Computed values

r2SCAN with HSE06 band edges predicts that Pr on Sr's site in Sr2Zr3O8 (space group C2/m) (remark: further charges may be stable) has a zero phonon line (hole capture at charge 0) of 4.87 eV, a relaxation energy (hole capture at charge 0) of 0.96 eV, a mean phonon energy (hole capture at charge 0) of 64 meV, a lower bound on the Huang Rhys factor (hole capture at charge 0) of 15.0, a classical barrier to nonradiative capture (hole capture at charge 0) of 4.00 eV and an emission peak if radiative (hole capture at charge 0) of 3.91 eV. r2SCAN+rVV10 gives AgMnP2Se6 (space group C2, no. 5) a layer thickness between outermost nuclei of 3.51 Å, a layer spacing in the crystal of 6.73 Å and a shortest contact between layers of 3.84 Å.